DFT results

Calculations on a La–C defect pair (LaHf–CO) in monoclinic HfO2 [No. 14] (q = 0, 4-coordinate O site, point group C1) with RPBE at r2SCAN's lattice yield a bond length C-O (at the defect) of 1.419 Å.
Calculations on the reaction AsH3(g) + Cl* → AsH2* + HCl(g) (exchange with a surface group; the two bonds swap partners) at a surface Sn atom next to Ge on Ge(001) surface with a 2×1 surface unit cell and Cl termination (2.56 nm² supercell) with ωB97M-V//r2SCAN+rVV10 (remark: not checked against measurements) yield an adsorption energy before reaction (negative if bound) of -0.26 eV, a reaction energy (from the separated reactants to the separated products) of -0.14 eV, a reaction energy (from the separated reactants to the adsorbed products, before desorption) of -0.26 eV and a desorption energy of the gaseous product of 0.12 eV.
With vdW-DF2, we obtain for EtSH adsorbed on bare tetragonal W2N(001), of the β-Mo2N type (coverage 0.68 per nm², reacted: split into C2H5S (on W) and H (on W), 1 S-H bond opened) (remark: the same calculation in r2SCAN+rVV10 missed its lab check; the surface is metastable, as it has a lower form; other products may be lower) a reactive adsorption energy from the gas (negative if exothermic) of -2.41 eV.
With HSE06 on r2SCAN geometries, we obtain for a Ga atom (bonded to 4 O; 3.51 Å from the defect) at an O vacancy (charge 0; the missing O was bonded to 3 Ga; nearest metals Ga at 1.5 Å, Ga at 1.8 Å, Ga at 2.4 Å, Zn at 3.2 Å and Ga at 3.5 Å) in amorphous ternary oxide containing gallium and zinc in a mole ratio of 5 to 1 (remark: such values missed their lab check; a learned potential made the glass; the sign means little, as η is near 1) a quadrupole coupling C_Q of ⁷¹Ga of -22.0 MHz.
With rev-vdW-DF2//r2SCAN+rVV10, we obtain for bare InP(110) following chlorine adsorption, 10.9 × 10¹⁴ cm⁻² Cl added (1.47 nm² supercell) (remark: a rebuilt layer, which a real surface needn't reach; r2SCAN+rVV10 missed its lab check on level shifts) a shift of the vacuum level from the unmodified surface (against the potential deep in the slab) of 1.21 eV.
With HSE06, we obtain for a Si–Bi defect pair (Si_{i}–Bi_{Si}) in diamond cubic Si (total spin moment of 1 μB in the 0 charge state and 0 μB in the -1 charge state) (remark: it has rearranged away from the named sites; such energies were too low in their lab check) a vertical emission energy if radiative (electron capture at charge 0) of 0.18 eV, a vertical photoionization energy (electron release from charge -1) of 0.25 eV, a vertical emission energy if radiative (hole capture at charge -1) of 0.89 eV and a vertical photoionization energy (hole release from charge 0) of 0.96 eV.
Calculations on the band of the antisymmetric deformation of CH3 bonded to Si (6 modes per cell) at the reacting site before the step O-SiMe3* + GaMe3 → O-GaMe2* + SiMe4 (earlier: SiMe3(NMe2) binds at O-H and loses NMe2 as HNMe2) on SiO2(101) (α-cristobalite, 4.9 single silanols/nm²) (1.6 nm² surface cell) with PBEsol (remark: not checked against measurements; rough, from few k-points) yield an infrared intensity (per cell, summed over both in-plane directions) of 6.4 km/mol.
Calculations on an isolated slab with 8 metal-atom layers built from bulk P42/nmc Hf0.5Zr0.5O2 in the (112) orientation (indices based on a 3.6 × 3.6 × 5.2 Å unit cell, layered Hf/Zr ordering, 2 adsorbed H2O per face, 37 Å² surface cell) with r2SCAN+rVV10 (remark: not checked against measurements; it may have no barrier to the lower form; sensitive to the arrangement of H; only metastable; the k-mesh can miss a band edge) yield an ionisation energy (face with the higher vacuum level) of 6.29 eV, an ionisation energy (face with the lower vacuum level) of 5.84 eV, an electron affinity (face with the higher vacuum level) of 1.99 eV and an electron affinity (face with the lower vacuum level) of 1.54 eV.
With ωB97M-V/SMD//B3LYP-D4 with no outer waters, we obtain for aqueous [Zr(C6H6NO6)(OH)(H2O)3] (dodecahedral, singlet, ligand bound by 1 amine N and 3 carboxyl O; ligand, in any protonation state: nitrilotriacetate) an intrinsic atomic orbital charge on Zr of 1.71 e, an intrinsic atomic orbital charge on the nitrilotriacetate ligand of -1.80 e, an intrinsic atomic orbital charge on the hydroxide ligand of -0.45 e, a mean intrinsic atomic orbital charge per water ligand of 0.18 e and an intrinsic atomic orbital charge on the most positive H of 0.442 e.
With PBEsol ΔSCF on r2SCAN+rVV10 geometries, we obtain for a C atom (bonded to H, 2 C and Ru, and to Ni of the surface) of intact adsorbed Ru(EtCp)2 on bare NiSi (010) substrate (Pnma axes, b < a, c) (surface concentration Γ = 0.44 nm⁻²) (remark: not checked against measurements; the thin slab distorts; the surface is metastable, as it has a lower form; partly dissociated, with a bond stretched by over 18%) a core-level C 1s binding-energy shift (relative to C bonded to H, 2 C and Ru in gaseous Ru(EtCp)2, 1.43, 1.43 and 2.18 Å from its heavy neighbours, after adding the adsorbate-free surface's work function) of -0.54 eV.
With rev-vdW-DF2, we obtain for SiH4* dissociation into SiH3* and H* on Si-terminated TaSi2(10-12) with 6.5 preadsorbed I atoms per nm² (supercell area of 1.53 nm²) (remark: this method missed its lab check on clean surfaces' barriers; the surface itself rearranges; an adsorbed state may be short-lived; the barrier may be far too high, as the path may not begin at the reactant's lowest pose; the layer rearranges into a higher form than its reference, and a lower one may exist; the search may have missed a lower arrangement of the layer; getting through the layer probably has a higher barrier) an activation barrier from the adsorbed reactant of 1.09 eV.
Calculations on a shorted capacitor of tetragonal (P4mm) KNbO3 (001) between Co-ended CoAl(001) electrodes (16 cation planes thick, ending in NbO2 below and KO above, CsCl-type CoAl strained to fit the film, abrupt single-domain model, polarized toward the top interface, reached by spontaneous reversal from the opposite polarity, planes counted from the interface that the polarization points away from) with r2SCAN+rVV10 (remark: not checked against measurements) yield an out-of-plane polar cation-anion offset in cation plane 7 of 0.13 Å, an out-of-plane polar cation-anion offset in cation plane 8 of 0.08 Å, an out-of-plane polar cation-anion offset in cation plane 9 of 0.13 Å, an out-of-plane polar cation-anion offset in cation plane 10 of 0.08 Å, an out-of-plane polar cation-anion offset in cation plane 11 of 0.13 Å and an out-of-plane polar cation-anion offset in cation plane 12 of 0.08 Å.